A substitutional bismuth impurity at the lead site (BiPb) in monoclinic B5 Na1 O9 Pb1 (space group P21/c) was studied in r2SCAN with HSE06 band edges (remark: further charges may be stable), where its zero phonon line (hole capture at charge 0) equals 3.97 eV, its relaxation energy (hole capture at charge 0) equals 1.40 eV, its mean phonon energy (hole capture at charge 0) equals 69 meV, its classical barrier to nonradiative capture (hole capture at charge 0) equals 1.17 eV, its emission peak if radiative (hole capture at charge 0) equals 2.57 eV and its emission width at 300 K (hole capture at charge 0) equals 0.78 eV.
A (10-1) slab of monoclinic As5 I1 Te7 (space group Cm) (top layer Te, then Te and Te, from the bulk band edges) was studied in HSE06 hybrid DFT, where its electron affinity equals 4.37 eV.
Within r2SCAN with HSE06 band edges, F on O's site in Ba2BiSbO6 (space group C2/m) (site 8j at 0.03 0.27 0.3, in the growth that favours it most) is found to have a formation energy with Fermi level in mid gap of 0.81 eV.
A (001) slab of triclinic Bi1 Ca1 O5 P1 (space group P-1) (top layer O, then Bi, from the bulk band edges) was studied in r2SCAN meta-GGA, where its electron affinity equals 1.83 eV.
An indium-on-strontium antisite defect (InSr) in monoclinic In1 O6 Sr2 Ta1 (space group P21/c) was studied in DD-RSH-CAM, where its transition level above valence band (+1/-1) equals 4.25 eV and its transition level below conduction band (+1/-1) equals 2.99 eV.
The (100) surface of NiPt8 (space group I4/mmm) (ending in half a plane of NiPt2 over 3 Pt) was studied in r2SCAN meta-GGA, where its work function equals 5.21 eV.
A gallium-on-yttrium antisite defect (GaY) in monoclinic Ga2 O9 Y4 (space group P21/c) (Wyckoff position 4e at (0.27, 0.1, 0.8)) was studied in r2SCAN with HSE06 band edges (remark: further charges may be stable), where its transition level above valence band (+1/0) equals 1.11 eV and its transition level below conduction band (+1/0) equals 4.23 eV.
Interstitial Al in AlTaO4 (space group I41md) was studied in r2SCAN with HSE06 band edges (remark: further charges may be stable), where its unpaired electrons (charge +3) equals 0.00 and its unpaired electrons (charge +2) equals 1.
Within HSE06 hybrid DFT, the phosphorus-sulfur pair (PC–SC) in cubic diamond (C) is found to have a net spin moment (charge +2) of 1 μB, a net spin moment (charge +1) of 0 μB, a net spin moment (charge -1) of 0 μB and a net spin moment (charge -2) of 1 μB.
Within r2SCAN+rVV10, monoclinic Pa1 Se4 Zr1 (space group C2/m) is found to have a layer thickness between outermost nuclei of 3.16 Å, a layer strain when freed of 0.0 %, a layer spacing in the crystal of 6.22 Å and a shortest contact between layers of 3.84 Å.
HfHSeI (space group R3m) was studied in r2SCAN+rVV10, where its nearest neighbours (Hf–H) equals 2.12 Å, its nearest neighbours (Hf–Se) equals 2.69 Å and its nearest neighbours (H–I) equals 2.89 Å.
Within r2SCAN with HSE06 band edges, a substitutional fluorine impurity at the oxygen site (FO) in clinoenstatite (MgSiO3) (Wyckoff site 4e at 0.39, 0.22, 0.51, growth conditions giving the lowest defect formation energy) is found to have a formation energy with Fermi level in mid gap of 1.53 eV.
Within r2SCAN meta-GGA, the (100) surface of HoAuPb (space group F-43m) (ending in half a plane of Au over HoPb) is found to have an outer atoms move out from slab middle (Au) of -0.51 Å.
Within r2SCAN meta-GGA, the (11-20) surface of La5RuPb3 (space group P63/mcm) (ending in La over 2 Pb) is found to have a surface energy of 0.78 J/m².
A substitutional tin impurity at the bismuth site (SnBi) in monoclinic Bi2 Ca1 O4 (space group C2/m) was studied in r2SCAN with HSE06 band edges, where its unpaired electrons (charge +1) equals 0.00, its unpaired electrons (charge 0) equals 1 and its unpaired electrons (charge -1) equals 0.00.
Within r2SCAN with HSE06 band edges, O on S's site in Nd2Ti2O5S2 (space group I4/mmm) (in the growth that favours it most) is found to have a formation energy with Fermi level at valence band top (charge +1) of 0.64 eV and a formation energy with Fermi level at valence band top (charge 0) of 0.66 eV.
Within PBE0, the aluminum-barium pair (AlHf–BaHf) in monoclinic HfO2 (remark: the host may rearrange around Al_Hf–Ba_Hf(-1); the host may rearrange around Ba_Hf(0)) is found to have a binding energy (positive if they attract) (Al_Hf(-1) + Ba_Hf(0) → Al_Hf–Ba_Hf(-1)) of 2.06 eV.
Dy on Cu's site in Cu3N (space group Pm-3m) (in equilibrium with the phases into which the crystal would decompose) was studied in r2SCAN with HSE06 band edges (remark: further charges may be stable), where its formation energy with Fermi level in mid gap equals 1.98 eV.
Within r2SCAN meta-GGA, a neutral Ti vacancy in Ti2Ni9Rh (space group P4/mmm) (Ti-rich) is found to have a unrelaxed formation energy of 3.33 eV and a change of net moment of 1.4 μB.
A neutral Nb vacancy in Nb5Si3 (space group I4/mcm) (site 4c at 0 0 0, Nb-rich) was studied in r2SCAN meta-GGA, where its unrelaxed formation energy equals 3.45 eV and its change of net moment equals 0.0 μB.
Within HSE06 hybrid DFT, the tantalum-vacancy pair (TaHf–VO) in monoclinic ordered Hf0.5Zr0.5O2 (space group Pc) (ordered alloy) is found to have a binding energy (positive if they attract) (Fermi level at the host's own trapped hole's level) of -0.02 eV, a binding energy (positive if they attract) (Fermi level at mid-gap) of -0.02 eV and a binding energy (positive if they attract) (between neutral defects) of 0.59 eV.
A (001) slab of tetragonal Bi1 La1 Pd6 (space group P4/mmm) (top layer half a plane of PdBi, then 2 Pd) was studied in r2SCAN meta-GGA, where its tensile surface stress averaged over directions equals 1.0 N/m.
O vacancy in SrSiO3 (space group P-1) (site 2i at 0.43 0.37 0.4) was studied in HSE06 hybrid DFT (remark: further charges may be stable), where its transition level above valence band (+2/0) equals 3.07 eV and its transition level below conduction band (+2/0) equals 3.12 eV.
Within r2SCAN meta-GGA, a (11-20) slab of hexagonal CaAl2O4 (top layer Ca6O6, then O, from the bulk band edges) is found to have an electron affinity of 0.66 eV.
Within r2SCAN meta-GGA, the (101) surface of NiPt4 (space group I4/m) (ending in half a plane of Ni over Pt) is found to have a work function of 5.15 eV.
Within r2SCAN with HSE06 band edges, an interstitial chlorine atom (Cl_{i}) in hexagonal La2O3 (at the chemical potential limit most favorable to the defect) is found to have a formation energy with Fermi level at valence band top (charge +2) of 0.30 eV, a formation energy with Fermi level at valence band top (charge +1) of 2.57 eV, a formation energy with Fermi level at valence band top (charge 0) of 3.57 eV and a formation energy with Fermi level at valence band top (charge -1) of 5.71 eV.
A (001) slab of monoclinic I2 Sn1 (space group C2/m) (top layer half a plane of Sn, then I, from the bulk band edges) was studied in r2SCAN+rVV10, where its electron affinity equals 3.52 eV.
Within r2SCAN with HSE06 band edges, a vacancy on the lanthanum sublattice (VLa) in monoclinic La1 O9 Ta3 (space group C2/m) is found to have a unpaired electrons (charge +1) of 0.00, a unpaired electrons (charge -1) of 0.00, a unpaired electrons (charge -2) of 1 and a unpaired electrons (charge -3) of 0.00.
The (1-10) surface of Sr(AsF6)F (space group P-1) (ending in F over F and F, from the bulk band edges) was studied in r2SCAN meta-GGA, where its ionization energy equals 9.73 eV.
Sr vacancy in SrS3 (space group P-421m) (in the growth that favours it most) was studied in r2SCAN with HSE06 band edges (remark: further charges may be stable), where its formation energy with Fermi level at valence band top (charge 0) equals 1.95 eV and its formation energy with Fermi level at valence band top (charge -2) equals 3.02 eV.
The magnesium-silicon pair (MgSc–SiSc) in cubic Sc2O3 was studied in HSE06 hybrid DFT, where its transition level above valence band (+2/+1) equals 0.71 eV, its transition level below conduction band (+2/+1) equals 4.99 eV, its transition level above valence band (+1/0) equals 1.05 eV, its transition level below conduction band (+1/0) equals 4.64 eV, its transition level above valence band (0/-2) equals 5.25 eV and its transition level below conduction band (0/-2) equals 0.44 eV.
Within r2SCAN meta-GGA, orthorhombic Hf1 N2 Ti2 (space group Immm) is found to have a computed band gap of 0.00 eV.